- ordered Ta0.5Nb0.5W (F-43m): HISS density of states within about 0.4 eV of the Fermi level 0.630 states/eV per atom, shear modulus (Hill average) 59.91 GPa, Young's modulus (Hill average) 167.3 GPa, elastic constant C11 398.4 GPa, elastic constant C12 204.3 GPa, elastic constant C44 42.94 GPa